Compound & Method & C-H distance in the transition state (breaking bond) [Å] & Magnitude of the transition state's imaginary frequency (rigid slab) [cm-1] & Net Bader charge on the adsorbate in the transition state [e] \\
\hline
the reaction CH3C(C)C(CH)CH2* → CH3C(C)C(C)CH2* + H* on Ru(10-15) & rev-vdW-DF2 & 1.41 & 437 & -1.18 \\